Calculated properties

## tetragonal Co4La2GeSb3 [P-4m2, tetragonal]
PBEsol results
formation energy: -0.58 eV/atom

## BaSiF6 [R-3]
PET-MAD-S 1.6 (machine-learned potential) results
formation energy: -3.82 eV/atom
experimental value: BaSiF6 (R-3m): formation enthalpy = -705.6 kcal/mol (298 K)

## monoclinic As2TeSeBr2 [Cm, monoclinic]
PET-OMat-S (machine-learned potential) results
remark: doubtful: it includes the strain energy of another functional's geometry
formation energy: -0.20 eV/atom

## orthorhombic Zr3SiO [Cmcm, orthorhombic]
MACE-MPA-0 (machine-learned potential) results
formation energy: -1.54 eV/atom

## trigonal InGaN2 [P-3m1, trigonal]
LDA results
remark: doubtful: it includes the strain energy of another functional's geometry
formation energy: -0.37 eV/atom

## monoclinic AlLu4SiNO8 [P21/c, monoclinic]
r2SCAN results
formation energy: -3.42 eV/atom

## tetragonal Zn2BeMgS4 [I-42m, tetragonal]
optB86b-vdW results
remark: doubtful: it includes the strain energy of another functional's geometry
formation energy: -1.14 eV/atom

## CoB2SnO6 [R-3]
RPA@r²SCAN results
formation energy: -2.15 eV/atom